{"formula": "monoclinic HfO2", "sg": "P21/c", "case": "Ti on Hf's site next to interstitial N, net spin 0 μB at charge +3 and 1 μB at charge +2, in a metastable form at charge +2", "xc": "HISS", "remark": "it has rearranged away from the named sites; the host also self-traps holes; such barriers missed their lab check, and real ones can be far lower", "classical hole capture barrier at charge +2 from the configuration coordinate diagram [eV]": 1.26, "Eb (Marcus), hole capture, q = +2 [eV]": 1.05}